DFT results

Formula	Method	Surface free energy [J/m^2]	Clearing potential Δμ_clear [eV]	Averaged surface stress [N/m]	Distance in μ from phase coexistence [eV]	Energy of the segregated relative to the unsegregated state [eV]
Br-exposed Si(001) with incorporated Bi at Δμ_Br = −0.52 eV	VASP (PBE)	0.827	-0.938	-0.115	0.38	-2.27